First-principles data

ωB97X-D3(BJ) predicts that gaseous SCl2⁺ (doublet, cation of: sulfur dichloride) has a center–ligand internuclear distance R(S–Cl) of 1.923 Å and a θ(Cl–S–Cl) of 107 °.